r2SCAN+rVV10 with HSE06 band edges run on zinc fluoride (100) (P4₂/mnm) on nickel tungstate (010) (P2/c) finished: valence offset (film less substrate) = -2.66 eV, conduction offset (film less substrate) = -0.395 eV
r2SCAN+rVV10 with HSE06 band edges run on P-3m1 MgCl2(0001) on P63/mmc MoS2(0001) finished: valence offset (film less substrate) = -3.28 eV, conduction offset (film less substrate) = 2.28 eV
r2SCAN+rVV10 with HSE06 band edges run on F-43m ZnSe(110) on R-3m Bi2Se3(0001), fit 2 finished: valence offset (film less substrate) = -0.307 eV, conduction offset (film less substrate) = 1.81 eV
r2SCAN+rVV10 with HSE06 band edges run on strontium fluoride (111) (Fm3̄m) on potassium tetrachloropalladate(II) (100) (P4/mmm) finished: valence offset (film less substrate) = -3.33 eV, conduction offset (film less substrate) = 2.69 eV
r2SCAN+rVV10 with HSE06 band edges run on lithium iodide (100) (Fm3̄m) on NaMgAs(001) (P4/nmm) finished: valence offset (film less substrate) = -1.62 eV, conduction offset (film less substrate) = 1.58 eV
r2SCAN+rVV10 with HSE06 band edges run on cadmium sulfide (110) (F4̄3m) on RbYS₂(101̄4) (R3̄m) finished: valence offset (film less substrate) = 0.238 eV, conduction offset (film less substrate) = -0.872 eV
r2SCAN+rVV10 with HSE06 band edges run on sodium bromide (100) (Fm3̄m) on Rb₂HgO₂(001) (I4/mmm) finished: valence offset (film less substrate) = -2.05 eV, conduction offset (film less substrate) = -0.104 eV
r2SCAN+rVV10 with HSE06 band edges run on sodium bismuthate (0001) (R3̄) on sodium chloride (100) (Fm3̄m) finished: valence offset (film less substrate) = -0.0766 eV, conduction offset (film less substrate) = -4.13 eV